DFT results

## MgLa6Al (No. 123), neutral vacant La site (Vac(La)) (next to 2 Al, 8 La and 2 Mg), 32-atom cell, μi = μi(pure element)
PET-OMAD-S (machine-learned potential) results
formation energy: 0.9 eV

## LiFeP (No. 129), neutral vacant P site (Vac(P)), 24-atom cell, μi = μi(pure element)
r2SCAN results
remark: doubtful: it includes the strain energy of another functional's geometry
formation energy: 2.5 eV

## Ag6ZnSn (No. 25), neutral Ag-on-Sn antisite defect (Ag(Sn)), 32-atom cell, μi = μi(pure element)
PET-MAD-S 1.6 (machine-learned potential) results
formation energy: 0.0 eV

## Ta6C2N (P312), neutral C vacancy (site 2 of 2), 27-atom cell, from the pure elements
PBE results
formation energy: 2.3 eV

## α-tin monosulfide (No. 62), neutral interstitial H atom (H(i)), 32-atom simulation cell, S-rich chemical potentials
rVV10 results
formation energy: 1.1 eV

## Ti6CN5 (No. 65), neutral vacant Ti site (Vac(Ti)) (site 4 of 4), 24-atom cell, μi = μi(pure element)
WC results
remark: doubtful: it includes the strain energy of another functional's geometry
formation energy: 5.2 eV

## NaBiTi2O6 (sodium bismuth titanate) (No. 146), neutral vacant Ti site (Vac(Ti)) (6-fold site), 30-atom cell, μi = μi(pure element)
PBE results
formation energy: 12.6 eV

## MgZnRh4O8 (F-43m), neutral O vacancy (next to 3 Rh and 1 Zn), 28-atom cell, from the pure elements
LAK results
remark: doubtful: it includes the strain energy of another functional's geometry
formation energy: 3.4 eV

## ordered Sr0.75Ca0.25Si2 (No. 155), neutral Si self-interstitial (Si(i)), 24-atom cell, μi = μi(pure element)
BLYP results
remark: doubtful: it includes the strain energy of another functional's geometry
formation energy: 3.0 eV

## NbW2MoS8 (No. 156), neutral Mo-on-W antisite defect (Mo(W)) (site 1 of 2), 36-atom cell, μi = μi(pure element)
TPSS results
remark: doubtful: it includes the strain energy of another functional's geometry
formation energy: -0.2 eV

## Al2SeS (P-6m2), neutral Se vacancy, 32-atom cell, from the pure elements
LDA results
formation energy: 3.0 eV

## ZrTaC2 (No. 166), neutral interstitial N atom (N(i)), 28-atom cell, μi = μi(pure element)
PBE results
formation energy: 3.4 eV